DFT results

Formula  Space group  System  experiment  Method  Formation enthalpy [eV per atom]
Ba1 Bi1 Si1  No. 12  -  -  r²SCAN  -0.6
Ge1 Mo1 O6 Ti1  No. 7  -  -  HSE06  -2.2
Mg1 O6 Sc2 Zr1  No. 146  -  -  r²SCAN  -3.6
Ta2O5  I41/amd  no spin  Ta2O5 (phase not stated): formation enthalpy = -2100 kJ/mol (298 K)  r2SCAN+rVV10  -3.1